Simulation summary

compound & symmetry & theory & theoretical density [g/cm3] & energy relative to the most stable decomposition products [meV per atom] & crystal binding energy relative to isolated atoms [eV per atom] & total density of states (TDOS) at E$_{F}$ [per eV per atom] \\
\hline
Sc$_{5}$As$_{2}$Se$_{4}$ & C2/m & r²SCAN+rVV10 & 4.77 & 32 & 5.27 & 0.25 \\